DFT results

Within r2SCAN+rVV10, polar orthorhombic (Pca21) ZrO2 (clamped to the polar phase's (011) plane at -3% biaxial strain, in its own lowest orientation) is found to have a mean Bader net atomic charge on zirconium of 2.69 e and a mean Bader net atomic charge on oxygen of -1.34 e.